We ran DFT-HSE06 on a neutral Bi interstitial in Sr2BiF2 in I4/mmm (25-atom cell) and found that its mean density of states in a window of roughly ±0.4 eV centred on E_F is 0.119 states/eV per atom.
When manganese substituting for magnesium (Mn_Mg) (site 1 of 2) in Pt12Mg3Ge in P4/mmm, tetragonal (1 out of 6) is calculated with SevenNet-0 (machine-learned potential), the substitution energy E_sub is 0.91 eV.
When Ni2FeRhO6 in R3, rhombohedral is calculated with HSE03, the calculated maximum bandgap in the neighbourhood of the Fermi energy is 1.057 eV, the calculated HOMO-LUMO gap is 0.294 eV and the largest atomic spin magnetic moment is 4.075 μB.
We ran DFT-PBEsol on Ti5As2S in Pbam, orthorhombic and found that its mean density of states in a window of roughly ±0.4 eV centred on E_F is 0.762 states/eV per atom.
When ZnNi2Co in R-3m, rhombohedral is calculated with DFT-r2SCAN, the a is 2.513 Å, the c-axis lattice parameter is 24.46 Å, the ρ is 9.000 g cm⁻³, the mean NN distance is 2.473 Å and the min. internuclear distance is 2.459 Å.
We ran DFT-PBEsol on a (101) film of HfPt2 (about 13 Å thick ({301} on the underlying tetragonal axes)) and found that its mean density of states in a window of roughly ±0.2 eV centred on E_F is 0.462 states/eV per atom.
When GaAgBaGe2 in I-4m2, tetragonal is calculated with DFT-PBEsol, the formation enthalpy is -0.40 eV atom⁻¹.
We ran DFT-HSE06 on orthorhombic TlO4Cl(0 0 1) in Pnma, orthorhombic (slab thickness = 11.2 Å) and found that its E_vac − E_CBM is 2.15 eV.
We ran DFT-HSE06 on the (110) surface of Hf2MnIr in P4/mmm (11.2 Å film) and found that its calculated energy band gap is 0.00 eV.
We ran MS1 on an ultrathin sheet of ordered W0.5Mo0.5SSe in P2/m, monoclinic (3-layer-thick film) (remark: doubtful) and found that its ionization potential (IP) is 5.55 eV.
When AuPt9V2 in P4/mmm, tetragonal is calculated with OFR2, the mean density of states in a window of roughly ±0.4 eV centred on E_F is 0.935 states/eV per atom, the spin polarization near the Fermi level is 30.87 % and the largest atomic spin magnetic moment is 1.015 μB.
We ran r2SCAN+D3(BJ) on SnZnNb4C2(11-20) in P-6m2, hexagonal (slab thickness = 7.9 Å) and found that its work function φ is 3.73 eV.
We ran DFT-PBEsol on CuPd2Hf(1 1 0) in P4/mmm, tetragonal (slab thickness = 4.7 Å) and found that its surface energy per unit area is 1.57 J m-2.
When Fe2VS4 in Pm, monoclinic is calculated with DFT-r2SCAN, the formation enthalpy is -0.55 eV atom⁻¹.
When ordered Mg0.2Cd0.4Hg0.4Se(1 0 0) in I-4m2, tetragonal (slab thickness = 8.6 Å) is calculated with DFT-r2SCAN, the mean NN distance is 2.583 Å, the z_max − z_min of the slab's atomic positions is 7.079 Å and the min. internuclear distance is 2.512 Å.
When platinum substituting for aluminum (Pt_Al) (next to 1 C and 3 N) in Al6C3N2 in R-3m, rhombohedral (1 out of 24) is calculated with DFT-r2SCAN, the substitution energy E_sub is 5.83 eV.
When Pd4Os3 in C2/m, monoclinic is calculated with r2SCAN+SOC (remark: doubtful: it includes the strain energy of another functional's geometry), the formation enthalpy is 0.21 eV atom⁻¹.
We ran DFT (LDA) on gold substituting for platinum (Au_Pt) in Ga3PtZr4 in Pmm2, orthorhombic (1 out of 4) (remark: doubtful: it includes the strain energy of another functional's geometry) and found that its substitution energy E_sub is 1.08 eV.
When a neutral vacant tungsten site (Va_W) (next to 6 Se) in W3Se2Te4 in P-6m2, hexagonal (supercell of 36 atoms) is calculated with DFT-r2SCAN (remark: doubtful: the moment doesn't fit the electron count, so bands are partly filled on this k-mesh), the total spin moment per cell is 1.301 μB and the largest atomic spin magnetic moment is 0.272 μB.
We ran DFT-HSE06 on ordered In0.25Al0.75Sb(0 1 0) in Cm, monoclinic (slab thickness = 11.1 Å) and found that its calculated minimum direct energy gap is 1.478 eV.
We ran DFT-PBEsol on lithium substituting for silicon (Li_Si) (site 1 of 2) in alpha-trisilicon tetranitride (1 out of 24) (remark: doubtful: the cell isn't fully relaxed) and found that its total spin moment per cell is 2.463 μB and its largest atomic spin magnetic moment is 0.491 μB.
We ran DFT-r2SCAN on a neutral vacant aluminum site (Va_Al) in AlYGe in I4/mmm, tetragonal (supercell of 30 atoms) and found that its average outward movement of the atoms coordinating the defect site is -0.034 Å and its maximum displacement of a host atom from its unrelaxed position is 0.088 Å.
We ran DFT-HSE06 on Ga4In4Te7I in P1, triclinic (middle pair) (remark: doubtful: it includes the strain energy of another functional's geometry) and found that its pair interaction energy E_int (negative values indicate attraction) is 0.420 eV.
When Cd substituting for Al (site 2 of 2) in InAl2B2As5 in Cm (1 in 6) is calculated with DFT-r2SCAN, the a is 6.596 Å, the b-axis lattice constant is 3.808 Å, the c-axis lattice parameter is 16.40 Å, the average nearest-neighbor distance at the 4-coordinate dopant site is 2.533 Å and the change in cell volume per atom is 0.788 %.